[r2SCAN+rVV10] SiMeCl3 adsorbed on amorphous HfO2 with 6.7 OH per nm², non-dissociative adsorption, θ = 0.84 nm⁻² (remark: one small patch, and a learned potential made the glass; at best metastable, as a reacted form is lower in r2SCAN+rVV10; a bond of the surface opens): shortest interfacial Cl-Hf bond, adsorbate Cl to substrate Hf = 2.76 Å, shortest interfacial Si-O bond, adsorbate Si to substrate O = 1.64 Å, smallest H-acceptor separation among surface-donated O-H···Cl hydrogen bonds = 2.20 Å, largest change in d(Si–Cl) from the free to the adsorbed molecule = 0.303 Å, largest change in d(Si–C) from the free to the adsorbed molecule = 0.017 Å, largest change in d(C–H) from the free to the adsorbed molecule = -0.003 Å
[DFT-r2SCAN] AlN (aluminum nitride) [P63mc], hexagonal wurtzite, compressive loading parallel to [10-10], cell otherwise free to deform: minimum Al–N distance at maximum stress among atoms that are neighbors in the unstrained crystal = 1.84 Å, maximum Al–N bond length at peak stress (bonds as defined in the unstrained crystal) = 1.89 Å
[r2SCAN+rVV10] GaAs(100)-(2×2), ending in As dimers with one H each, etch step *AsH + HCl(g) → Cl (on 2 Ga) + *AsH-H (HCl splitting its H-Cl bond), cell area 1.28 nm² (remark: not checked against measurements): reactant adsorption energy before reaction (negative means binding) = -0.33 eV, ΔE_rxn (separated reactants → product) = -0.68 eV
[binary-encounter-Bethe (BEB) theory on Hartree-Fock orbitals with an ωB97M-V threshold] gaseous NEtMe, name: ethylmethylaminyl radical (remark: not checked against measurements): total electron-impact ionization cross section Q_ion(10 eV) = 0.0470 Å², total electron-impact ionization cross section Q_ion(12 eV) = 0.221 Å², total electron-impact ionization cross section Q_ion(15 eV) = 0.873 Å², total electron-impact ionization cross section Q_ion(20 eV) = 2.89 Å², total electron-impact ionization cross section Q_ion(30 eV) = 6.22 Å², total electron-impact ionization cross section Q_ion(50 eV) = 9.17 Å²
[r2SCAN+rVV10] clean GaN (10-10) facet, reaction NH3(g) → NH2* + H* (dissociative adsorption; NH2 goes to the Al atom and H to the N atom) at two bonded surface atoms (bare Al and bare N), surface supercell of 1.32 nm² (remark: a state may be no true minimum): ZPE contribution to the overall reaction energy, from the separated reactants to the product = 0.05 eV
[ωB97M-V/C-PCM//B3LYP-D4] oxidative attack of HO2⁻ on the Si–Si bond of the SiH(SiH3)F–SiH3 cluster model of Si in water, microsolvated by 3 additional H2O, c(etchant) = 1 mol/L, oxidation in multiple steps (remark: this method missed its lab check; the change with temperature is unreliable; rough, as its top isn't a saddle): decadic logarithm of the Eyring–Polanyi rate per bond in s⁻¹ at 80 °C with etchant at 1 mol dm⁻³ = 6.3
[ωB97M-V//r2SCAN+rVV10] a-Al2O3 (7.2 OH/nm²), pinacolborane adsorbed, supercell area of 1.11 nm² (remark: not checked against measurements; includes a surface proton's move; one patch of a glass that a learned potential made; the slab has a lower form): molecular E_ads, negative for exothermic adsorption = -1.36 eV
[DFT-r2SCAN] substitutional nitrogen impurity (N_O) in low-density (4.75 g cm⁻³) amorphous InGaZnO4, charge +1, as N bonded to an O, with O bonded to Ga at 1.96 Å, In at 2.08 Å, and N bonded to Zn at 1.93 Å, Zn at 2.05 Å, In at 2.15 Å (remark: a learned potential made the glass): d_O-N = 1.502 Å, highest harmonic frequency from a partial Hessian of the defect atoms only = 819 1/cm, Bader charge of that O = -0.90 e, Bader charge of that N = -0.84 e
[PBEsol on rescaled r2SCAN geometries] IrAl [Pm-3m], free-standing [111] nanowire (d = 1.56 nm), wire stoichiometry Al37Ir37, 74 atoms in the 1D unit cell (remark: this method missed its lab check on elements' work functions): WF = 5.06 eV
[DFT-HSE06] Pca2₁ HfO2 with 6.25% Mg on cation sites, compensated by vacancies on 3.12% of O sites, unstressed, one Hf30Mg2O62 special quasi-random structure, single-domain, long axis labelled 1, positive 3 along the polarization relative to the fluorite parent phase (remark: not checked against measurements): d33 piezoelectric coefficient = -0.8 pm/V, d31 piezoelectric coefficient = -2.3 pm/V, d32 piezoelectric coefficient = -1.5 pm/V, d15 piezoelectric coefficient = -1.2 pm/V, d24 piezoelectric coefficient = 6.4 pm/V, thin-film piezoelectric coefficient d33,f along c, substrate-clamped = -1.91 pm/V
[transition-state theory on rev-vdW-DF2//r2SCAN+rVV10] NH2-terminated α-cristobalite SiO2(101) surface (4.9 groups per nm²), reaction N-H* + AlMe2(OiPr) → N-AlMe(OiPr)* + CH4 (first ligand exchange), surface supercell of 1.63 nm² (remark: r2SCAN+rVV10 missed its lab check on barriers; the surface is metastable, as it has a lower form): log10(k/s⁻¹) from the adsorbed state at 100 °C = -4.6, log10(k/s⁻¹) from the adsorbed state at 200 °C = -1.1, log10(k/s⁻¹) from the adsorbed state at 300 °C = 1.2, log10(k/s⁻¹) from the adsorbed state at 400 °C = 2.8
[B2GP-PLYP-D3(BJ)//ωB97X-D3(BJ)] dissociative (e,2e) ionization of gas-phase W(CO)2(NO) to CO⁺ and neutral W(CO)(NO) (remark: not checked against measurements; spin-contaminated): thermodynamic threshold (T = 0 K) = 16.53 eV
[DFT-HSE06] cubic diamond (carbon), F_C, charge +2, spin 1/2, about C3v symmetry, nucleus: C with 4 C at 1.47 to 1.57 Å, 1.47 Å from the atom with the most spin, mean of 3 alike: isotropic HFCC for ¹³C = -10.4 MHz, ¹³C anisotropic hyperfine parameter b (A∥ = a + 2b) = 1.12 MHz, ∫(ρ↑ − ρ↓) dV over the atom's Voronoi cell = 0.000 electrons, PAW-sphere s spin population of the atom = -0.002 electrons, p contribution to the site's PAW-sphere spin magnetisation = -0.008 electrons
[DFT-r2SCAN] Si substituting for Co at the coincidence interface of Si-terminated CoSi2(111) with N-terminated wurtzite AlN(000-1), 1.10 nm² per antisite atom, 9:13 surface unit cells, rotation angle 13.9°, misfit strains of 0.7% and 0.7% taken up by AlN (remark: this method missed its lab check; an idealized interface, with no sites tried inside the AlN; the conductor would break within itself first; includes a transfer of charge that parted faces wouldn't have): Rice–Wang strengthening energy per antisite atom on the AlN fracture surface (positive if strengthening, negative if embrittling) = -3.20 eV, change in the work of separation per unit area, antisite atom on the AlN fracture surface = -0.47 J/m^2
[harmonic transition-state theory on r2SCAN+rVV10//rev-vdW-DF2] SiBrI2(a) → SiI2(a) + Br(a) on the Si-terminated (111) face of TiSi2, Strukturbericht C54 (remark: the same calculation in rev-vdW-DF2 missed its lab check on barriers): log10 k_f(200 °C) in s⁻¹ = 10.7, log10 k_f(300 °C) in s⁻¹ = 11.0, log10 k_f(400 °C) in s⁻¹ = 11.3, log10 k_b (s⁻¹ per site, unit coverages) at 300 °C = 10.1
[scalar-relativistic Hartree-Fock] free pair of neutral antimony and lanthanum atoms, lowest state found, impact parameter b = 0, vs. E_cm (remark: not checked against measurements): minimum internuclear distance at a collision energy of 1000 eV = 0.748 Å, minimum internuclear distance at a collision energy of 3000 eV = 0.537 Å